Within AM05, monoclinic CuAg₃Zn₂Si₂S₈ (C2) (remark: doubtful: it includes the strain energy of another functional's geometry) is found to have an enthalpy of mixing ΔH_mix from the I4̄ end members Cu₂ZnSiS₄ and Ag₂ZnSiS₄ of 3.911 meV per atom.